Relaxed structures from a DFT study of Ag at the (11-21)[1-100] symmetric tilt grain boundary in hcp Ru

They can include metastable forms and reference structures, such as a clean host or a free molecule. Learned potentials proposed many of the starting structures, and made any amorphous part.

A bicrystal and its third vector (AgRu159), relaxed in r2SCAN:
160
Lattice="9.3673 0 0.0034 -4.6836 8.9433 -0.0114 0.0093 -0.0282 25.9073" pbc="T T T"
Ru 1.112 0.29 0.681
Ru 5.795 0.291 0.682
Ru -1.231 4.761 0.682
Ru 3.446 4.761 0.686
Ru 0.162 2.68 1.375
Ru 4.845 2.681 1.374
Ru -2.179 7.152 1.375
Ru 2.505 7.152 1.375
Ru 3.354 0.67 1.958
Ru 8.038 0.668 1.959
Ru 1.014 5.142 1.958
Ru 5.694 5.144 1.955
Ru 2.497 3.105 2.599
Ru 7.18 3.108 2.595
Ru 0.157 7.578 2.597
Ru 4.84 7.578 2.598
Ru 0.999 1.059 3.257
Ru 5.682 1.06 3.257
Ru -1.343 5.53 3.255
Ru 3.34 5.529 3.255
Ru 0.199 3.513 3.892
Ru 4.885 3.516 3.89
Ru -2.14 7.987 3.89
Ru 2.54 7.986 3.89
Ru 3.321 1.488 4.538
Ru 8.005 1.489 4.53
Ru 0.978 5.961 4.536
Ru 5.664 5.963 4.537
Ru 2.54 3.931 5.188
Ru 7.227 3.928 5.189
Ru 0.199 8.401 5.189
Ru 4.881 8.402 5.189
Ru 0.981 1.901 5.834
Ru 5.663 1.9 5.834
Ru -1.361 6.372 5.838
Ru 3.321 6.372 5.837
Ru 0.197 4.341 6.475
Ru 4.877 4.335 6.476
Ru -2.147 8.814 6.468
Ru 2.541 8.816 6.469
Ru 3.325 2.309 7.112
Ru 8.009 2.311 7.134
Ru 0.982 6.772 7.115
Ru 5.667 6.774 7.109
Ru 0.2 0.27 7.75
Ru 4.878 0.264 7.751
Ru 2.539 4.744 7.762
Ru -2.148 4.75 7.756
Ru 0.98 2.713 8.399
Ru 5.666 2.71 8.393
Ru -1.363 7.185 8.402
Ru 3.321 7.178 8.406
Ru 4.884 5.161 9.044
Ru 2.548 0.679 9.064
Ru 7.225 0.673 9.053
Ru 0.197 5.148 9.057
Ru -1.367 3.116 9.67
Ru 3.339 3.126 9.729
Ru -3.709 7.609 9.696
Ru 0.985 7.6 9.689
Ru 0.187 1.114 10.325
Ru 4.873 1.097 10.33
Ru -2.174 5.618 10.334
Ru 2.517 5.586 10.351
Ru 5.663 3.514 10.948
Ru 1.046 3.526 10.967
Ru -1.327 7.996 11.021
Ru 3.367 8.013 10.997
Ru 0.215 6.02 11.594
Ru 4.863 5.952 11.622
Ru 2.516 1.487 11.659
Ru 7.201 1.461 11.681
Ru 3.36 3.961 12.237
Ru -3.673 8.445 12.214
Ru 1.021 8.432 12.23
Ag -1.287 3.969 12.288
Ru 0.146 1.844 12.89
Ru 4.794 1.887 12.88
Ru 2.407 6.364 12.936
Ru -2.358 6.424 12.986
Ru 5.849 4.134 13.628
Ru 1.314 4.108 13.689
Ru -1.055 8.62 13.665
Ru 3.594 8.611 13.65
Ru 6.876 1.752 14.342
Ru -0.139 6.184 14.277
Ru 4.548 6.218 14.313
Ru 2.193 1.721 14.352
Ru 3.677 3.749 14.91
Ru -3.334 8.195 14.912
Ru 1.334 8.208 14.908
Ru -0.975 3.739 14.968
Ru -0.142 1.298 15.562
Ru 4.546 1.308 15.566
Ru -2.486 5.773 15.558
Ru 2.18 5.785 15.577
Ru 1.355 3.344 16.232
Ru 6.048 3.353 16.226
Ru -0.974 7.82 16.202
Ru 3.706 7.823 16.214
Ru 6.842 0.896 16.85
Ru 4.499 5.365 16.846
Ru 2.16 0.891 16.856
Ru -0.179 5.379 16.859
Ru -0.963 2.929 17.492
Ru 3.724 2.927 17.504
Ru -3.304 7.386 17.494
Ru 1.38 7.393 17.502
Ru 4.5 0.48 18.148
Ru -0.182 0.482 18.151
Ru -2.527 4.954 18.159
Ru 2.163 4.952 18.156
Ru 1.379 2.51 18.802
Ru 6.062 2.508 18.797
Ru -0.965 6.984 18.802
Ru 3.722 6.984 18.8
Ru 2.162 0.071 19.442
Ru 6.847 0.073 19.442
Ru -0.18 4.543 19.44
Ru 4.504 4.544 19.442
Ru -0.966 2.105 20.085
Ru 3.717 2.106 20.077
Ru -3.31 6.578 20.077
Ru 1.375 6.581 20.076
Ru 2.16 4.141 20.719
Ru 6.846 4.139 20.717
Ru -0.181 8.612 20.718
Ru 4.503 8.612 20.717
Ru 1.378 1.698 21.363
Ru 6.061 1.7 21.363
Ru -0.963 6.172 21.364
Ru 3.72 6.171 21.364
Ru -0.182 3.73 22.018
Ru 4.5 3.727 22.016
Ru -2.524 8.201 22.016
Ru 2.159 8.202 22.015
Ru 3.723 1.286 22.668
Ru 8.407 1.286 22.665
Ru 1.383 5.757 22.666
Ru 6.064 5.757 22.666
Ru 2.172 3.301 23.301
Ru 6.854 3.301 23.299
Ru -0.171 7.771 23.301
Ru 4.512 7.772 23.301
Ru 3.682 5.34 23.95
Ru 1.34 0.866 23.952
Ru 6.024 0.867 23.95
Ru -1.003 5.339 23.951
Ru -0.144 2.913 24.608
Ru 4.539 2.914 24.608
Ru -2.486 7.387 24.608
Ru 2.197 7.386 24.608
Ru 3.693 0.45 25.192
Ru 8.375 0.451 25.193
Ru 1.351 4.923 25.189
Ru 6.038 4.922 25.188
Ru 2.247 2.527 25.846
Ru 6.93 2.528 25.846
Ru -0.096 7 25.845
Ru 4.588 6.997 25.846
